{"compound": "Na3NbO8", "space_group": "No. 121", "method": "SCAN", "effective mass of electrons [m₀]": 2.39}
{"compound": "ordered Hf0.25Ti0.75O2", "space_group": "No. 10", "system": "(100)-plane biaxial strain: -1.5%, cell clamped out of plane", "method": "GFN1-xTB (tight binding)", "effective mass of electrons [m₀]": 1.34}